Calculated properties

We ran LDA on Si substituting for Sb (site 2 of 2) in In4NSb3 (Amm2) (16.7% Si) and found that its density of states within about 0.4 eV of the Fermi energy is 0.350 states/eV per atom. When a neutral vacant carbon site (site 6 of 8) in C4 Mo2 Si1 Ti1 (P3m1) (48-atom cell) is calculated with r²SCAN, the density of states within about 0.4 eV of the Fermi energy is 0.451 states/eV per atom. When Cd substituting for Cu in SnCuO2 (P4mm) (1 in 8) is calculated with PBE+D3(BJ), the substitution energy E_sub is -1.17 eV. We ran revTPSS on a 2D form of Bi1 In2 Sb1 Te6 (remark: doubtful) and found that its E_vac − E_VBM is 5.28 eV. We ran GGA-PBE on a neutral Zn vacancy (site 1 of 4) in MgCdZn4O6 (P3m1) (36-atom cell) (remark: doubtful: the moment doesn't fit the electron count, so bands are partly filled on this k-mesh) and found that its net spin magnetisation per cell is 1.718 μB and its max. atomic spin moment ms is 0.280 μB. When a 2D form of Sb1 Se4 Ta1 (Cm) (1 layer) is calculated with r²SCAN (remark: doubtful: it includes the strain energy of another functional's geometry), the E_f is -0.43 eV per atom. We ran revPBE on the (11-20) face of ordered In0.5Al0.5Sb (P3m1) (4.5 Å film) (remark: doubtful: it includes the strain energy of another functional's geometry) and found that its surface energy σ is 0.30 J/m². We ran GGA-PBEsol on Ti3NbN4 (Cmmm) and found that its E_f is -1.77 eV per atom. We ran PW91 on the (10-10) face of C14 Laves phase KAu2 (P63/mmc) (10.0 Å film) (remark: doubtful) and found that its work function φ is 2.63 eV. We ran r²SCAN on a neutral Ba vacancy in Ba2TiSnO6 (Fm-3m) (30-atom cell) and found that its max. atomic spin moment ms is 0.141 μB. When a sulfur substitutional on nitrogen (site 4 of 4) in alpha-silicon nitride (1 in 16) is calculated with GGA-PBEsol (remark: doubtful: it includes the strain energy of another functional's geometry), the substitution energy E_sub is 4.73 eV. When monoclinic GaAlO3 (C2/m) is calculated with PBE+D3 (remark: doubtful: it includes the strain energy of another functional's geometry), the E_f is -2.45 eV per atom. When a neutral C vacancy (site 2 of 3) in Ta3NbC4 (Pmmm) (32-atom cell, from the pure elements) is calculated with GGA-PBEsol, the energy of formation is 0.53 eV. We ran PBE+D2 on the (10-10) surface of LiI (P63mc) (15.8 Å film) (remark: doubtful: it includes the strain energy of another functional's geometry) and found that its surface energy σ is 0.23 J/m². We ran GGA-PBEsol on a sheet of HfTaSe4 (P2/m) (1 layer) and found that its work function φ is 4.88 eV. When As substituting for Se (site 5 of 6) in Sb4S3Se3 (Pm) (1 in 12) is calculated with PBE+D3(BJ), the lattice constant a is 11.08 angstrom, the length of lattice vector b is 3.898 angstrom, the c-axis length is 11.45 angstrom, the average distance from the impurity site to the 3 nearest atoms is 2.719 angstrom and the change in cell volume per atom is -0.450 %.